Simulation summary

monoclinic NiPr3Te(001) surface (P2_1/m), spin-restricted
functional: r²SCAN+rVV10
work function Φ: 2.57 eV

monoclinic NiCo2Nb2TiSi3(101) surface (P2_1/c), spin-restricted
functional: DFT-r2SCAN
work function Φ: 4.46 eV

hexagonal Fe6Ge2P(10-11) surface (P-62m)
functional: DFT-r2SCAN
work function Φ: 4.36 eV

FeB-type hafnium monosilicide(211) surface
functional: DFT-r2SCAN
work function Φ: 3.84 eV

trigonal Pd3CuCsSe4(11-20) surface (P3m1)
functional: r²SCAN+rVV10
work function Φ: 4.00 eV

tetragonal AlOs4Hf2Sb(112) surface (P4/mmm)
functional: DFT-r2SCAN
work function Φ: 4.42 eV

HfW2B3 (Pnma), (230) surface
functional: DFT-r2SCAN
work function Φ: 4.39 eV

Ti3SnN2 (P63/mmc), (10-10) surface
functional: DFT-r2SCAN
work function Φ: 3.35 eV

Cu5Mo4O12 (C2/m), (110) surface
functional: DFT-r2SCAN
work function Φ: 5.18 eV

orthorhombic ReTiB3(170) surface (Cmcm)
functional: DFT-PBEsol
work function Φ: 4.74 eV

tetragonal Ti3Ge(100) surface (I4/mmm)
functional: DFT-r2SCAN
work function Φ: 3.96 eV

tetragonal GaIr4Fe2Li(110) surface (I4_1/amd)
functional: DFT-r2SCAN
work function Φ: 4.75 eV

monoclinic SnRh2As(10-1) surface (P2_1)
functional: r²SCAN+rVV10
work function Φ: 4.64 eV

orthorhombic Al5Ge(021) surface (Cmmm)
functional: DFT-r2SCAN
work function Φ: 4.21 eV

trigonal Th2YN2(01-13) surface (P-3m1)
functional: DFT-r2SCAN
work function Φ: 2.82 eV

monoclinic CoFeTaTiAs2(11-1) surface (P2_1/m)
functional: DFT-r2SCAN
work function Φ: 4.24 eV

orthorhombic NiCoTc2Th2Si4(011) surface (Ibam)
functional: DFT-r2SCAN
work function Φ: 4.06 eV

monoclinic Sn2Ru8Fe2Ti5Si3(001) surface (C2/m), spin-restricted
functional: r²SCAN+rVV10
work function Φ: 3.98 eV

tetragonal Pt9Co4Fe2Sc(114) surface (P4/mmm)
functional: DFT-r2SCAN
work function Φ: 4.91 eV

trigonal Pd3IrSb4(10-11) surface (P-3m1)
functional: DFT-r2SCAN
work function Φ: 4.59 eV

TaNb5C6 (C2/m), (10-1) surface
functional: DFT-r2SCAN
work function Φ: 3.62 eV

211 MAX phase AlTi2C(10-10) surface
functional: DFT-r2SCAN
work function Φ: 4.06 eV

tetragonal WPd2CuTe4(001) surface (P-42m)
functional: r²SCAN+rVV10
work function Φ: 4.31 eV

rhombohedral Os2WNb5(01-15) surface (R-3m)
functional: DFT-r2SCAN
work function Φ: 4.13 eV

trigonal Zn2GeTe4(11-20) surface (P-3m1)
functional: r²SCAN+rVV10
work function Φ: 4.95 eV

LaTi3NbN5 (Pmmn), (103) surface
functional: DFT-r2SCAN
work function Φ: 2.78 eV

monoclinic Al20Pt6RhLi9(223) surface (C2/m)
functional: r²SCAN+rVV10
work function Φ: 3.75 eV

orthorhombic Ti5ScN4(011) surface (Fddd)
functional: DFT-PBEsol
work function Φ: 3.62 eV

hexagonal Zr2N2Te(0001) surface (P6_3/mmc)
functional: DFT-r2SCAN
work function Φ: 5.21 eV

tetragonal Ga3NaGe(102) surface (P4/mmm)
functional: DFT-r2SCAN
work function Φ: 3.78 eV

triclinic Nb6O(-112) surface (P-1)
functional: DFT-r2SCAN
work function Φ: 4.17 eV

AlB2-type magnesium diboride(10-11) surface (P6/mmm)
functional: DFT-PBEsol
work function Φ: 3.65 eV